formula & symmetry & system & functional & result \\
\hline
Zr7ZnP8 & Fm-3m & - & DFT (r2SCAN) & formation enthalpy -1.29 eV/atom \\
BaAgInBi & Cmcm & - & DFT (r2SCAN) & net magnetic moment μ 0.00 μB/atom \\
MnBr3 & R-3c & - & r²SCAN+U+rVV10 & calculated density 4.68 g/cc; E_hull (compound itself excluded from the hull) 135 meV atom⁻¹; DOS(E_F) 0.46 per eV per atom \\
CuBe2BS4 & Pmn21 & - & hybrid DFT (HSE06) & computed minimum vertical gap between the valence and conduction bands 3.85 eV; calculated density 3.21 g/cc; E_hull (compound itself excluded from the hull) 2 meV atom⁻¹ \\
BaPbO2 & C2/c & - & r²SCAN, averaged at 300 K & mean hole effective mass m_h* 1.07 m_0 \\
silver pertechnetate & Pmn21 & - & DFT (r2SCAN) & calculated density 4.89 g/cc; E_hull (compound itself excluded from the hull) 25 meV atom⁻¹; cohesive energy 4.62 eV/atom \\
Ba2MoO5 & P4mm & - & optB86b-vdW & mean atomic volume 17.4 A^3/atom \\
Tl2Se2Br & I4/mmm & - & r²SCAN+rVV10 & net magnetic moment μ 0.00 μB/atom \\
ZrBr & R-3m & - & rev-vdW-DF2 & computed band gap 0.00 eV \\
NaLi2AsS4 & Pna21 & temperature: 300 & Boltzmann equation in r²SCAN & average phonon linewidth-to-frequency ratio at 300 K from the Boltzmann transport equation with r2SCAN 14.6 % \\
LuGeF7 & P21/c & - & PBE0 & formation enthalpy -3.33 eV/atom \\
Na2Ba2O & Ibam & - & DFT (r2SCAN) & formation enthalpy -1.14 eV/atom \\